formula, space group, case, theory, result
tetragonal IrTiO4, "I-4m2, tetragonal", uniaxially strained by -1% along [110], SCAN, electronic density of states near the Fermi level (within about 0.2 eV) 0.556 states/eV per atom
cubic Laves phase Mn2Zr, -, FM state, PBE, electronic density of states near the Fermi level (within about 0.2 eV) 1.082 states/eV per atom; degree of spin polarisation around EF 42.94 %; largest atomic spin magnetic moment 0.922 Bohr magnetons